monoclinic hafnium dioxide, zirconium dopant on a hafnium site complexed with a zirconium dopant on a hafnium site by HSE06 → binding energy Eb (energy released on pairing) for Fermi level at the host's own trapped hole's level 0.00 eV, binding energy Eb (energy released on pairing) for Fermi level in the middle of the gap 0.00 eV, binding energy Eb (energy released on pairing) for Fermi level at the conduction band minimum 0.00 eV, binding energy Eb (energy released on pairing) for neutral pair from neutral constituents 0.00 eV
β-Ga2O3 (C2/m), C on O's site next to F on O's site by r2SCAN → binding energy Eb (energy released on pairing) for (C_O–F_O)⁺¹ formed from C_O⁰ + F_O⁺¹ 0.12 eV, binding energy Eb (energy released on pairing) for (C_O–F_O)⁻¹ formed from C_O⁻² + F_O⁺¹ 1.47 eV
α-aluminium oxide, yttrium dopant on an aluminum site complexed with an yttrium dopant on an aluminum site by r2SCAN → binding energy Eb (energy released on pairing) for (Y_Al–Y_Al)⁺² formed from Y_Al⁺¹ + Y_Al⁺¹ -0.02 eV, binding energy Eb (energy released on pairing) for (Y_Al–Y_Al)⁺¹ formed from Y_Al⁰ + Y_Al⁺¹ 0.26 eV, binding energy Eb (energy released on pairing) for (Y_Al–Y_Al)⁰ formed from Y_Al⁰ + Y_Al⁰ 0.11 eV
m-zirconium oxide, silicon dopant on a zirconium site complexed with the oxygen vacancy by HSE06 → binding energy Eb (energy released on pairing) for Fermi level at the host's own trapped hole's level 0.53 eV, binding energy Eb (energy released on pairing) for Fermi level in the middle of the gap 1.11 eV, binding energy Eb (energy released on pairing) for neutral pair from neutral constituents 0.73 eV